Ga5P3NAs [#8] was studied in GGA-PBE (remark: doubtful: the gap is so narrow that the bands may be inverted), where its average electron effective mass equals 0.06 m0.
Within GGA-PBE, the neutral O vacancy (site 4 of 4) in HfSn3O8 [#10] (calculated in a cell of 24 atoms) is found to have a calculated width of the largest electronic gap close to EF of 0.909 eV and a calculated E_gap (HOMO-LUMO) of 0.909 eV.
Within GGA-PBEsol, Cs3RbAu7Sn2 [#160] is found to have an E_form of -0.32 eV per atom.
Within PBE+D3(BJ), ordered W0.5Mo0.5Te2 [#12] is found to have a lattice parameter a of 28.06 Å, a lattice parameter b of 3.498 Å, a lattice constant c of 6.060 Å, a theoretical density of 9.036 g/cc, an average nearest-neighbor distance of 2.718 Å and a ∠(a, c) of the conventional cell of 102.5 °.